First-principles data

Calculations on V3Sb4 (space group C2/m) with r²SCAN+rVV10, from the elastic constants yield a longitudinal elastic wave velocity of the polycrystalline aggregate of 4.70 km/s, a polycrystalline transverse sound velocity of 2.81 km/s and a Debye temperature θD calculated from elastic constants of 333 K.

With r²SCAN+rVV10, we obtain for Mg4VO5 (space group C2/m) a net magnetization of 0.0 Bohr magnetons per atom.

Calculations on the (1 0 1) surface plane of Ca3Ga2N4 (space group C2/c) with DFT (r2SCAN) yield an E_vac − E_VBM of 3.3 eV.

Calculations on CaIn2 (space group P63/mmc) with r²SCAN+rVV10 yield a mean atomic volume of 27 Å³/atom.